rSCAN gives omega-phase titanium (+2.4% uniaxial strain along [1-100]) (remark: doubtful: the average over energy may be far from the value at the Fermi level itself, and can even change the other way) a density of states within about 0.2 eV of the Fermi energy of 0.841 states/eV per atom. DFT (PBEsol) predicts that barium tungsten selenide (BaWSe4) [I41/amd] has a theoretical Eg of 0.92 eV. DFT (r2SCAN) predicts that intermetallic CaYRh2 [Cmmm] has a cell volume per atom of 19.8 A^3/atom. optB86b-vdW predicts that L12 GaFe3 (+2% biaxial strain in the (001) plane) has a density of states within about 0.2 eV of the Fermi energy of 0.527 states/eV per atom, a mean Fermi speed of 2.800 10⁵ m/s, a spin polarisation near the Fermi level of -19.14 %, a max. atomic spin moment ms of 2.366 Bohr magnetons, an elastic strain energy of 2.018 meV atom⁻¹ and an avg. in-plane stress (+ = tension) of 1.481 GPa. In the lab, unstrained GaFe3 (Fm-3m) shows an ordered moment of 1.5 μB (for Fe, 298 K, site A).